Calculated properties

vdW-DF-cx predicts that Au at the Ni position in Al3NiY3 (P-1, No. 2) (1 out of 4) (remark: doubtful: the average over energy may be far from the value at the Fermi level itself, and can even change the other way) has a N(E) within ~0.4 eV of E_F of 0.921 states/eV per atom.

r2SCAN meta-GGA gives a neutral S-on-Pd antisite in PdAgS4 (P2/c) (24-atom cell, from the pure elements) (remark: doubtful: the cell's symmetry or starting geometry may have kept it from a lower structure) a ΔE_f of 1.8 eV.